Q: What does TM give for HfSnPtSe6 in R3?
A: The calculated smallest direct gap is 1.310 eV.

Q: What does PET-OMat-S (machine-learned potential) give for monoclinic GeNb₃Ni₂Si₃ in Cm, #8?
A: The energy of formation is -0.46 eV per atom.